Computed values

Compound; Theory; Remark; Result
disilicon dinitride oxide (110)/thallium(0001) interface; r²SCAN+rVV10 with HSE06 band edges; -; Schottky barrier Φ_n 4.05 eV
vanadium dihydride/gallium nitride (000-1) interface; r²SCAN with HSE06 band edges; this method failed its lab check; "Schottky barrier Φ_n 0.20 eV; Schottky barrier Φ_p 2.96 eV"
film of Ba2NF(0001) on lanthanum oxyfluoride (101); r²SCAN+rVV10; -; "work of separation 0.89 J m⁻²; shortest interatomic distance across the interface 2.37 angstrom; interface dipole (ID) -0.07 eV"
largely disordered Y3Rh on amorphous ZrO2 with 7 O/nm² between them; DFT-r2SCAN; "a learned potential made the glass; this method failed its lab check"; effective work function 3.549 eV